[r²SCAN] HfMn4Al (F-43m): plasma frequency = 1.99 eV, rms Fermi velocity = 1.89 ×10⁵ m/s, resistivity times mean free path = 26.0 ×10⁻¹⁶ Ω m²
[r²SCAN] Ti2Ni2In (P42/mnm): plasma frequency = 2.97 eV, rms Fermi velocity = 2.83 ×10⁵ m/s, resistivity times mean free path = 16.6 ×10⁻¹⁶ Ω m², lowest plasma frequency = 2.20 eV, highest plasma frequency = 4.10 eV, resistivity times mean free path along best axis = 9.29 ×10⁻¹⁶ Ω m²
[r²SCAN] Li2IrPtCd2In2 (P-4m2): plasma frequency = 6.54 eV, rms Fermi velocity = 9.19 ×10⁵ m/s, resistivity times mean free path = 11.0 ×10⁻¹⁶ Ω m², lowest plasma frequency = 6.42 eV, highest plasma frequency = 6.60 eV, resistivity times mean free path along best axis = 10.7 ×10⁻¹⁶ Ω m²
[r²SCAN] Fe2PtGe (P4/mmm): plasma frequency = 5.65 eV, rms Fermi velocity = 5.35 ×10⁵ m/s, resistivity times mean free path = 9.95 ×10⁻¹⁶ Ω m², lowest plasma frequency = 4.67 eV, highest plasma frequency = 6.09 eV, resistivity times mean free path along best axis = 9.19 ×10⁻¹⁶ Ω m²
[r²SCAN] InGa2Sn (Cmcm): plasma frequency = 7.37 eV, rms Fermi velocity = 10.7 ×10⁵ m/s, resistivity times mean free path = 10.3 ×10⁻¹⁶ Ω m², lowest plasma frequency = 6.73 eV, highest plasma frequency = 8.17 eV, resistivity times mean free path along best axis = 8.59 ×10⁻¹⁶ Ω m²
[r²SCAN] Sc5As4S (Immm): plasma frequency = 3.45 eV, rms Fermi velocity = 6.62 ×10⁵ m/s, resistivity times mean free path = 28.0 ×10⁻¹⁶ Ω m², lowest plasma frequency = 3.32 eV, highest plasma frequency = 3.63 eV, resistivity times mean free path along best axis = 25.7 ×10⁻¹⁶ Ω m²
[r²SCAN] ZnIn2Ga2 (P4/mbm): plasma frequency = 7.99 eV, rms Fermi velocity = 12.1 ×10⁵ m/s, resistivity times mean free path = 9.76 ×10⁻¹⁶ Ω m², lowest plasma frequency = 7.77 eV, highest plasma frequency = 8.42 eV, resistivity times mean free path along best axis = 9.18 ×10⁻¹⁶ Ω m²
[r²SCAN] YPdPt (Cmcm): plasma frequency = 4.53 eV, rms Fermi velocity = 7.18 ×10⁵ m/s, resistivity times mean free path = 17.6 ×10⁻¹⁶ Ω m², lowest plasma frequency = 4.11 eV, highest plasma frequency = 4.93 eV, resistivity times mean free path along best axis = 15.3 ×10⁻¹⁶ Ω m²
[r2SCAN+rVV10] Ca3ScTe4 (Cmmm): plasma frequency = 2.64 eV, rms Fermi velocity = 4.87 ×10⁵ m/s, resistivity times mean free path = 35.0 ×10⁻¹⁶ Ω m², lowest plasma frequency = 2.41 eV, highest plasma frequency = 2.90 eV, resistivity times mean free path along best axis = 28.7 ×10⁻¹⁶ Ω m²
[r2SCAN+rVV10] Y5In2Te2 (Cmce): plasma frequency = 1.46 eV, rms Fermi velocity = 2.40 ×10⁵ m/s, resistivity times mean free path = 59.8 ×10⁻¹⁶ Ω m², lowest plasma frequency = 1.32 eV, highest plasma frequency = 1.52 eV, resistivity times mean free path along best axis = 52.1 ×10⁻¹⁶ Ω m²
[r²SCAN] ScAgGa (C2/m): plasma frequency = 4.12 eV, rms Fermi velocity = 5.23 ×10⁵ m/s, resistivity times mean free path = 15.8 ×10⁻¹⁶ Ω m², lowest plasma frequency = 3.56 eV, highest plasma frequency = 4.49 eV, resistivity times mean free path along best axis = 12.4 ×10⁻¹⁶ Ω m²
[r²SCAN] ordered Ba0.5Ca0.5Sn (Cmcm): plasma frequency = 1.77 eV, rms Fermi velocity = 3.61 ×10⁵ m/s, resistivity times mean free path = 59.7 ×10⁻¹⁶ Ω m², lowest plasma frequency = 1.58 eV, highest plasma frequency = 1.96 eV, resistivity times mean free path along best axis = 50.4 ×10⁻¹⁶ Ω m²